Simulation summary

Q: What does DFT (r2SCAN) give for Sc₂SnO (Pnma)?
A: The second-order elastic constant C11 is 117 GPa, the second-order elastic constant C12 is 60.4 GPa, the second-order elastic constant C13 is 58.4 GPa, the second-order elastic constant C22 is 121 GPa, the second-order elastic constant C23 is 46.9 GPa and the second-order elastic constant C33 is 151 GPa.

Q: What does r2SCAN+rVV10 give for KCeInSe₃ (P2₁/m)?
A: The distance between the nearest indium and selenium atoms is 2.70 Å, the distance between the nearest cerium and selenium atoms is 2.89 Å and the distance between the nearest potassium and selenium atoms is 3.25 Å.

Task: estimate the r2SCAN+rVV10 result for Hf₂TiS₆ (C2/m).
Answer: average Bader charge of Hf 2.22 e, average Bader charge of Ti 1.88 e and average Bader charge of S -1.06 e

Task: estimate the DFT (r2SCAN) result for ScNbFe₂ (Fm3̄m).
Answer: abs. cross section per particle volume (small sphere in water, 400–700 nm) 11 μm²/μm³ and abs. cross section per particle volume (small sphere in water, 700–1350 nm) 3.9 μm²/μm³